Computed values

HSE06 hybrid DFT predicts that an O vacancy with added N near the interface of amorphous ZrO2 on amorphous SiO2 (1.2 Å into the amorphous ZrO2 from interface 1) (remark: one site in one model; the defect moves or rebonds away from this site; this method missed its lab check) has an isotropic N-14 hyperfine coupling of the atom with the most spin (charge state +2) of 24.9 MHz.